Calculated properties

## bare TiN(100) surface versus an amorphous SiO2 surface with 4.1 OH per nm², initial uptake of (2,4-dimethylpentadienyl)(ethylcyclopentadienyl)ruthenium after the inhibitor acetic acid (100 Pa; a full layer wherever it stays), precursor pressure of 10 Pa
transition-state theory on optB88-vdW//r2SCAN+rVV10 (no better than guessing on published processes) results
remark: r2SCAN+rVV10 missed its lab check on sticking probabilities; first steps on ideal surfaces, not a film's selectivity; one patch of a glass that a learned potential made; the slab has a lower form; this approach missed its lab check on selectivity; uptake on SiO2 is rough; uptake on TiN(100) may be too low
lg of the uptake rate on TiN(100) relative to that on SiO2, at 150 °C: -50.7